DFT results

compound  space group  case  method  remark  result
orthorhombic RuAsN  Pmn2_1, No. 31  -  LDA+SOC  doubtful  electronic DOS in a window of about ±0.2 eV centered on the Fermi energy 0.111 states/eV per atom
trigonal cesium hexafluorogermanate (Cs2GeF6)  P-3m1, No. 164  -  DFT-LDA  -  formation energy from the elements -2.99 eV/atom
rhombohedral ordered Sn0.5Ge0.5(0001) slab  R-3m, No. 166  7.1 Å film, hydrogen-capped  PBE+D3(BJ)  doubtful: it includes the strain energy of another functional's geometry  excess energy per unit surface area vs. the bulk and free H2 molecules 0.580 J/m^2
tetragonal K2ZrWO6  P4/mmm, No. 123  Sb substituting for Zr (SbZr), 1 in 4  DFT (PBEsol)  -  electronic DOS in a window of about ±0.4 eV centered on the Fermi energy 0.030 states/eV per atom